First-principles data

DFT-r2SCAN predicts that nitrogen vacancy near the Si3N4/Si(001) interface (0.5 Å on the Si side of interface 2, site bonded to 3 Si atoms) (remark: one site in one model; shallow levels aren't counted; the carrier is trapped on other atoms nearby; its rebonding leaves an atom further out short of a bond) has a stable charge state at the Si VBM of 0.00 e.
TASK gives a Si dangling bond backed by two Si and one O, with the dangling-bond Si swapped for As, near the Al2O3 interface on Si(001) (distance from interface 2 0.6 Å, within Si, underside (001) face adjoining Al2O3) (remark: one site in one model; shallow levels aren't counted) a stable charge state at the Si VBM of -1 e and an equilibrium charge state at EF = EC in Si of -2 e.